DFT results

According to r2SCAN meta-GGA, F migration by the interstitial mechanism in α-quartz GeO2 (P3121) (path: the lowest for long-range travel along one line, charge -1) (remark: a rival form or path lies close; not checked against measurements) has a lowest principal value of the saddle's elastic dipole less the ground state's orientation average (positive if it expands the crystal) of -3.8 eV, a middle principal value of the saddle's elastic dipole less the ground state's orientation average (positive if it expands the crystal) of -3.4 eV and a highest principal value of the saddle's elastic dipole less the ground state's orientation average (positive if it expands the crystal) of 0.3 eV.
According to r2SCAN meta-GGA, interstitial oxygen in amorphous indium gallium zinc oxide (In:Ga:Zn = 3:1:1) (at a site where it rests at charge 0 as a peroxide ion, with O bonded to Zn at 2.00 Å, In at 2.19 Å, In at 2.21 Å, and O bonded to In at 2.33 Å, In at 2.42 Å, Zn at 2.50 Å, In at 2.55 Å) (remark: a learned potential made the glass; not checked against measurements, and a related check on crystals missed; a single hole may be bound too weakly; one site in one model) has a transition level below conduction band (0/-1) of 0.51 eV, a transition level below conduction band (-1/-2) of 0.44 eV, a transition level above valence band (0/-1) of 0.55 eV and a transition level above valence band (-1/-2) of 0.62 eV.
According to HSE06-D3(BJ)//r2SCAN+rVV10, (1,3-cyclohexadiene)(p-cymene)ruthenium adsorbed on Si(100)-(2×1), with one H on each dimer atom (1.18 nm² cell) (remark: not checked against measurements; crowded by its periodic images) has a molecular adsorption energy (negative if bound) of -0.92 eV.
According to harmonic transition-state theory on optB88-vdW//rev-vdW-DF2, the dissociation of adsorbed SiHI into adsorbed SiI and adsorbed H on the Si-terminated (021) surface of C49-TiSi2 (indexed with a < c < b) (remark: the same calculation in rev-vdW-DF2 missed its lab check on barriers) has a log10 of the forward rate constant in s⁻¹ (200 °C) of 9.9, a log10 of the forward rate constant in s⁻¹ (300 °C) of 10.5, a log10 of the forward rate constant in s⁻¹ (400 °C) of 10.9 and a log10 of the backward rate constant in s⁻¹ (300 °C, per site at unit coverages) of 6.9.
According to DFT-LDA, Y-substituted polar orthorhombic Hf0.5Zr0.5O2 with Y on 12.5% of cation sites and 3.12% of the O sites vacant to compensate it ((111) film at 0% biaxial strain, one quasi-random Hf14Zr14Y4O62 cell, single domain, axis 1 the long one and 3 along the polarization as counted from fluorite) (remark: not checked against measurements) has a piezoelectric constant d33,f of a clamped film (along its normal) of 2.88 pm/V.
According to r2SCAN+rVV10, 5-atom Pt cluster on the TiN(111) surface terminated with a monolayer of O substituting for the next N layer (lowest heaped or upright form) (remark: an idealized termination) has a shortest Pt-Pt distance within the cluster of 2.46 Å, a shortest distance to a surface O atom of 2.00 Å, a net Bader charge on the cluster of 0.39 e, a net Hirshfeld spin moment on the cluster of 0.0 μB and an adhesion energy against the free cluster frozen in this shape (positive if bound) of 3.68 eV.
At the harmonic transition-state theory on r2SCAN+rVV10//rev-vdW-DF2 level, the reaction Co(CH3C(CH2)CH3)(tmeda)Cl* → Co(tmeda)Cl* + CH3C(CH2)CH3* on Al/Co-terminated CoAl(110) (tmeda: tetramethylethylenediamine) (remark: the same calculation in rev-vdW-DF2 missed its lab check on barriers; the energy of spin polarization is rev-vdW-DF2's; may be too high, as its change with spin is borrowed; the barrier may be far too high, as the path may not begin at the reactant's lowest pose; no saddle, as the path falls straight to the products; the slab's lower magnetic state isn't used; further bonds break past the saddle) shows a log10 of the backward rate constant in s⁻¹ (300 °C, per site at unit coverages) of -1.6.
According to r2SCAN+rVV10//rev-vdW-DF2, the reaction C2H2* → 2 CH* on Al-terminated θ-CuAl2(001) (remark: the same calculation in rev-vdW-DF2 missed its lab check; the surface itself rearranges) has an activation barrier from the adsorbed reactant of 1.29 eV and an energy of the transition state relative to the gas-phase reactant of -1.18 eV.
At the DD-PBE0 on HSE06 geometries level, magnesium substituting for aluminum (Mg_Al) in AlN (charge 0, spin 1/2, about C3v symmetry, nucleus: Al with 4 N at 1.89 to 1.90 Å, 2.87 Å from the atom with the most spin) shows a quadrupole coupling eQVzz/h of ²⁷Al of 1.22 MHz and a net spin on the atom (in its Voronoi cell) of -0.004 electrons.
At the r2SCAN+rVV10 level, Hf(OMe)4 adsorbed on Ru(0001), with a quarter layer of O in hcp hollows (2×2) (coverage 0.99 per nm², intact) shows a deformation energy of the surface of 0.37 eV, a deformation energy of the adsorbate of 1.77 eV, an interaction energy of the deformed adsorbate and surface of -5.02 eV and a nonlocal dispersion term of the adsorption energy of -1.01 eV.
According to HSE06 hybrid DFT, O_i near the a-HfO2/a-In3GaZn2O8 interface (5.8 Å into the amorphous In3GaZn2O8 from interface 2, bonded to 1 O at charge +2, bonded to 1 Ga + 2 In + 1 Zn at charge -2) (remark: one site in one model; shallow levels aren't counted; includes a wider rearrangement of the stack; the defect moves or rebonds away from this site) has a stable charge with the Fermi level at the VBM of amorphous In3GaZn2O8 of 2 e and a stable charge with the Fermi level at the CBM of amorphous In3GaZn2O8 of -2 e.
According to RPBE, copper grain-boundary diffusion along the CSL Σ5 (310)[001] symmetric tilt boundary in face-centred cubic gold (remark: the same calculation in r2SCAN missed its lab check) has an activation energy including any defect formation (along [001]) of 0.61 eV.